Calculated properties

Q: What does DFT (PBEsol) give for tetragonal ZrO2 [P42/nmc] (+3% uniaxial deformation along [110], cell otherwise fixed) (remark: doubtful)?
A: The hole mass (harmonic mean over directions) is 1.363 m_e.

Q: What does DFT (PBEsol) give for B1 SrS (applied [001]–[110] shear of +4.5%)?
A: The hole mass (harmonic mean over directions) is 0.536 m_e, the shear modulus (Hill average) is 34.49 GPa, the Young's modulus (Hill average) is 85.11 GPa, the energy relative to the unstrained cell is 4.401 meV/atom and the shear stress is 1.179 GPa.

Task: estimate the DFT (PBE) result for B1 NaI.
Answer: hole mass (harmonic mean over directions) 0.814 m_e, shear modulus (Hill average) 8.33 GPa, Young's modulus (Hill average) 21.11 GPa, elastic constant C11 29.57 GPa and elastic constant C12 7.92 GPa
Experiment gives NaI (Fm-3m) a shear modulus of 8.5 GPa (cubic, polycrystal, 293 K), a Young's modulus of 22 GPa, a C11 of 30.25 GPa and a C12 of 8.8 GPa (295 K).

Task: estimate the DFT (PBEsol) result for rock-salt CaS [Fm-3m].
Answer: hole mass (harmonic mean over directions) 0.469 m_e, shear modulus (Hill average) 41.85 GPa, Young's modulus (Hill average) 102.4 GPa, elastic constant C11 138.7 GPa, elastic constant C12 23.01 GPa and elastic constant C44 33.63 GPa

Task: estimate the PBE+D3 result for InGa2AlAs4 [P-4m2].
Answer: hole mass (harmonic mean over directions) 0.068 m_e

Q: What does DFT (r2SCAN) give for orthorhombic YSc2GaN4 [Cmmm]?
A: The hole mass (harmonic mean over directions) is 0.401 m_e.

Q: What does DFT (LDA) give for rhombohedral RbLaS2 [R-3m]?
A: The hole mass (harmonic mean over directions) is 0.714 m_e.

Q: What does DFT (PBE) give for wurtzite MgTe [P63mc]?
A: The hole mass (harmonic mean over directions) is 0.461 m_e.